DFT results

HSE06 run on PtSiS (space group #29), temperature: 300 finished: BTE-predicted c-direction phonon thermal conductivity κ_ph at 300 K in HSE06 = 48.02 W/m·K
HSE06 run on LiZn₂GaO₄ (space group #121), temperature: 300 finished: BTE-predicted c-direction phonon thermal conductivity κ_ph at 300 K in HSE06 = 28.74 W/m·K